First-principles data

pristine copper (111) substrate, surface Cu atom (bonded to 9 Cu, and to 2 O and Ru of the adsorbate; 0.2 Å below the adsorbate-free surface's top heavy atom) beside the adsorbed product of the step RuO4 → RuO3* + O*, coverage 1.14 per nm²
functional: r2SCAN ΔSCF on r2SCAN+rVV10 geometries
remark: its lab check passed, but had no case like this; the product may have lower forms
core-level Cu 2p3/2 binding energy (from the Fermi level, calibrated to one measured line): 932.63 eV
core-level Cu 2p3/2 binding-energy shift (relative to the substrate's own line): -0.17 eV
initial-state part of the Cu 2p3/2 shift (relative to the substrate's own line): -0.23 eV
final-state (screening) part of the Cu 2p3/2 shift (relative to the substrate's own line): 0.06 eV